Calculated properties

We ran r2SCAN+rVV10 on C24H22Mn3N28 in C2, #5 and found that its conduction-band density-of-states effective mass is 6.2 m_0, its effective conduction band density of states (300 K) is 3.8e+20 per cm³, its energy difference from the first conduction band to the next with the same spin is 0.14 eV, its exchange splitting between the conduction band minima of the two spin channels is 0.04 eV, its m_h* is 32 m_0 and its m_h* (DOS) is 6.9 m_0.
We ran r²SCAN on the Ti-Cr-Pd compound TiCrPd6 in P4/mmm, #123 and found that its bulk modulus B is 175 GPa.
We ran r²SCAN on Sc2Ir5GeB2 in P4/mbm, #127 and found that its formation enthalpy is -0.84 eV atom⁻¹.
We ran r2SCAN + SOC on CsCaHfF7 in Cmcm and found that its valence-band spin-splitting energy is 0.00 meV, its VB spin-splitting coefficient α is 0.00 eV Å, its CB spin splitting is 0.00 meV and its linear spin-splitting coefficient of the conduction band is 0.00 eV Å.
We ran r2SCAN+U shifted to the HSE06 gap on the strontium protactinium vanadium oxide Sr3PaV2O9 in P1, #1 and found that its theoretical absorption onset energy minus bandgap is 0.07 eV, its photon energy hν at the 10 per micron onset of direct absorption is 1.96 eV, its direct-transition absorption coefficient α(589 nm) is 30 per μm and its theoretical maximum power conversion efficiency of a 0.5 μm thick solar cell from direct absorption is 23.2 %.
When the palladium aluminum silicide PdAlSi in F-43m, #216 is calculated with r²SCAN, the minimum Pd–Al interatomic distance is 2.51 Å and the minimum Pd–Si interatomic distance is 2.51 Å.
When Ni5Si2 in C2/c is calculated with r²SCAN, the 3d-projected electron count per Ni site in the occupied bands is 8.9, the DOS-weighted average of E − E_F over occupied Ni 3d states is -2.21 eV, the 3p-projected electron count per Si site in the occupied bands is 3.1 and the DOS-weighted average of E − E_F over occupied Si 3p states is -4.98 eV.
We ran r²SCAN on Rh2SiAs in Pmc21, #26 (remark: metallic, and in good metals electrons carry most of the heat) and found that its B/G ratio is 2.01, its speed of sound (longitudinal) is 6.02 km/s, its S-wave velocity V_S is 3.29 km/s, its v_m is 3.67 km/s, its Debye temperature θ_D is 446 K and its glass limit of κ_lat is 1.2 W m⁻¹ K⁻¹.
We ran r2SCAN + SOC on the Hf-Mn-Zn compound Hf2MnZn6 in P-3m1, #164 and found that its magnetocrystalline anisotropy energy per unit volume is -1.33 MJ/m³ and its E_MCA is -1.2 meV per magnetic atom.
We ran r²SCAN on V4GaSn in P4/mmm and found that its plasma frequency is 1.88 eV, its r.m.s. Fermi speed is 1.65 ×10⁵ m/s, its resistivity–mean free path product (ρλ) is 24.4 ×10⁻¹⁶ Ω m², its lowest plasma frequency ω_p is 0.77 eV, its largest principal plasma frequency is 2.23 eV and its product of bulk resistivity and mean free path (ρ_0λ) along the optimal axis is 17.3 ×10⁻¹⁶ Ω m².
We ran r2SCAN+U+rVV10 on Tl3TiBr6 in P21/c and found that its minimum Ti–Br interatomic distance is 2.59 Å and its minimum Tl–Br interatomic distance is 3.20 Å.
We ran r²SCAN on NaGaGe2O6 clinopyroxene and found that its hole effective mass along [010] is 2.9 m_0, its m_h* at 6° from [10−1] is 4.1 m_0 and its m_h* at 28° from [101] is 5.4 m_0.